First-principles data

At the GGA-PBEsol level, SrIn2As2 [P63/mmc] (-3.6% uniaxial strain along [11-20], other dimensions held) shows a lowest optical phonon at the zone centre (negative if imaginary) of 28.82 cm⁻¹.
At the PET-OMAD-S (machine-learned potential) level, HfTiVN₃ [#156] shows a lowest optical phonon at the zone centre (negative if imaginary) of 129.8 cm⁻¹.
At the PET-OMat-S (machine-learned potential) level, Sr₂MnTeO₆ [#87] (remark: not the ground state) shows a lowest optical phonon at the zone centre (negative if imaginary) of -60.14 cm⁻¹.
At the PET-MAD-S 1.6 (machine-learned potential) level, InB₂P₃ [#146] shows a lowest optical phonon at the zone centre (negative if imaginary) of 102.4 cm⁻¹.
At the GFN1-xTB (tight binding) level, ordered Ga₀.₈Al₀.₂P [#119] shows a lowest optical phonon at the zone centre (negative if imaginary) of 69.69 cm⁻¹.
According to r²SCAN, cubic potassium fluorosilicate [#225] (+3% biaxial strain in the (001) plane) has a lowest optical phonon at the zone centre (negative if imaginary) of 44.37 cm⁻¹, a mean electronic relative permittivity of 1.837, a long-wavelength refractive index (mean over directions) of 1.355 and a birefringence (extraordinary less ordinary index) of -0.003. In experiments on unstrained K2SiF6 (hieratite, Fm-3m), the refractive index is 1.34 (at 589 nm).
According to SevenNet-l3i5 (machine-learned potential), Fe6CoPt [P4/mmm] has a lowest optical phonon at the zone centre (negative if imaginary) of 60.71 cm⁻¹.
At the MACE-MPA-0 (machine-learned potential) level, ordered AgCaSb₀.₅As₀.₅ [#25] shows a lowest optical phonon at the zone centre (negative if imaginary) of 39.89 cm⁻¹.
At the GGA-PBEsol level, SiO₂ (silica) [#141] shows a lowest optical phonon at the zone centre (negative if imaginary) of 339.5 cm⁻¹, a mean electronic relative permittivity of 3.256, a long-wavelength refractive index (mean over directions) of 1.804 and a birefringence (extraordinary less ordinary index) of 0.019. As measured, SiO2 (quartz) has a refractive index of 1.544 (at 589 nm, uniaxial crystal). As measured, SiO2 (quartz, P3121) has a size of the birefringence of 0.009 (approximate value). As measured, SiO2 (α-quartz, P3121) has an electronic permittivity of 2.4.
According to LDA, CuPt-ordered GaAlAs2 [R3m] has a lowest optical phonon at the zone centre (negative if imaginary) of 65.07 cm⁻¹.
According to PET-OMat-S (machine-learned potential), Ge2Si3 [C2/m] has a lowest optical phonon at the zone centre (negative if imaginary) of 87.09 cm⁻¹.
At the PET-MAD-S 1.6 (machine-learned potential) level, CdSnSeTe [P4/mmm] shows a lowest optical phonon at the zone centre (negative if imaginary) of -67.06 cm⁻¹.
At the GGA-PBE level, ordered Cd₀.₅Zn₀.₅O [#156] (+1.5% biaxial strain in the (0001) plane) shows a lowest optical phonon at the zone centre (negative if imaginary) of 71.19 cm⁻¹.
At the LDA level, Na₃As (sodium arsenide) [#194] shows a lowest optical phonon at the zone centre (negative if imaginary) of 66.13 cm⁻¹.
According to SevenNet-l3i5 (machine-learned potential), Sr₄Nb₂O₉ [#164] has a lowest optical phonon at the zone centre (negative if imaginary) of -173.2 cm⁻¹.
According to PET-MAD-S 1.6 (machine-learned potential), Al₃PAsSb [#156] (at 2 GPa) has a lowest optical phonon at the zone centre (negative if imaginary) of 57.10 cm⁻¹.
According to SevenNet-0 (machine-learned potential), LaFeSi [#129] (-3% uniaxial strain along [001]) has a lowest optical phonon at the zone centre (negative if imaginary) of 71.76 cm⁻¹.
At the PBE+D3(BJ) level, WS₂ (tungsten disulfide) [#194] (+3.6% biaxial strain in the (0001) plane, other dimensions held) shows a lowest optical phonon at the zone centre (negative if imaginary) of 24.78 cm⁻¹.
According to SevenNet-0 (machine-learned potential), Cs4GaVP4 [I222] has a lowest optical phonon at the zone centre (negative if imaginary) of 36.89 cm⁻¹.
At the MACE-MPA-0 (machine-learned potential) level, Ba6SiN2Te [P-6m2] shows a lowest optical phonon at the zone centre (negative if imaginary) of -50.93 cm⁻¹.
According to PET-MAD-S 1.6 (machine-learned potential), TaMo₃N₄ [#10] has a lowest optical phonon at the zone centre (negative if imaginary) of -211.5 cm⁻¹.
At the MACE-MPA-0 (machine-learned potential) level, ordered ZnGa₀.₅In₁.₅O₄ [#166] shows a lowest optical phonon at the zone centre (negative if imaginary) of 75.78 cm⁻¹.
According to GGA-PBE, Ga₂AlAs₃ [#156] has a lowest optical phonon at the zone centre (negative if imaginary) of 56.51 cm⁻¹.
At the PET-MAD-S 1.6 (machine-learned potential) level, a 2D form of SbVC₂ (+1.2% biaxial strain in its plane) shows a lowest optical phonon at the zone centre (negative if imaginary) of 103.9 cm⁻¹.